dimerized Si(100)-(2×1) slab with one Si–NH2 and one Si–H bond per dimer (all Si–NH2 on the same side of the row), band of the antisymmetric N-H stretch of NH2 bonded to Si (the higher in wavenumber of 2 such; one mode per cell) at the reacting site after the step N-H* + MoO2Cl2 → N-MoO2Cl* + HCl, 1.2 nm² cell
functional: rev-vdW-DF2
remark: not checked against measurements; the product may have lower forms
infrared intensity (per cell, field normal to the surface): 1.0 km/mol

tetragonal germania, As incorporated on the Ge sublattice (As_Ge), charge 0, spin 1/2, about D2h symmetry, nucleus: As with 6 O at 1.93 to 1.96 Å, part of the defect and with the most spin
functional: DFT-HSE06
remark: this charge is never the stable one; the isotropic part lacks core polarization; in a test radical the isotropic part was over 25% off the all-electron value
principal ⁷⁵As hyperfine value (smallest in size): 8233 MHz
principal ⁷⁵As hyperfine value (middle in size): 8240 MHz
principal ⁷⁵As hyperfine value (largest in size): 8247 MHz

the gas-phase ligand exchange In(CH3)3 + GeH4 → InH(CH3)2 + GeH3CH3
functional: PW6B95-D3(BJ)//ωB97X-D3(BJ)
remark: not checked against measurements
activation enthalpy at 298 K (from separated reactants, singlet path): 137.2 kJ/mol

gaseous Sn(iPr)(NMe2), name: (dimethylamido)(isopropyl)tin
functional: binary-encounter-Bethe (BEB) theory on G0W0 levels//ωB97X-D3(BJ)
remark: not checked against measurements
total electron-impact ionization cross section at 50 eV: 22.0 Å²
total electron-impact ionization cross section at 70 eV: 22.7 Å²
total electron-impact ionization cross section at 100 eV: 21.6 Å²
total electron-impact ionization cross section at 200 eV: 16.6 Å²
total electron-impact ionization cross section at 500 eV: 9.52 Å²
total electron-impact ionization cross section at 1000 eV: 5.71 Å²

α-cristobalite SiO2(101) with 4.9 single silanols per nm², band of the Hf-O stretch of O bonded to B and Hf (one mode per cell) at the reacting site after the step B-O-H* + HfCl4 → B-O-HfCl3* + HCl (earlier: BCl3 binds at O-H and loses Cl as HCl, then H2O replaces the grafted group's Cl with OH, releasing HCl (twice)), 1.6 nm² cell
functional: rev-vdW-DF2
remark: not checked against measurements; the product may have lower forms; less sure, as it couples to atoms that were held
infrared intensity (per cell, field normal to the surface): 79 km/mol

zinc-blende aluminum phosphide, Pd incorporated on the Al sublattice (Pd_Al)
functional: DD-RSH-CAM
emission width at 300 K (electron capture at charge 0): 0.30 eV

amorphous In-Ga oxide (In:Ga = 1:5), O atom (bonded to 3 Ga; 3.72 Å from the defect) at interstitial H (charge -1; as H on metal; nearest metals Ga at 1.6 Å, Ga at 1.9 Å, Ga at 2.6 Å, Ga at 2.9 Å and Ga at 3.0 Å)
functional: HSE06 on r²SCAN geometries
remark: such values missed their lab check; a learned potential made the glass; usually not the lowest form at this charge
quadrupole coupling C_Q of ¹⁷O: 5.10 MHz

Si2H6* + I* → SiH3SiH2* + HI* on Si-terminated Mo3Si(110) with an I precoverage of 5.9 per nm², 1.35 nm² cell
functional: harmonic transition-state theory on rev-vdW-DF2
remark: this method missed its lab check on clean surfaces' barriers; the barrier may be too high, as the path starts above the reactants' lowest state; the layer rearranges into a higher form than its reference, and a lower one may exist
log10 of the backward rate constant in s⁻¹ (300 °C, per site at unit coverages): 1.6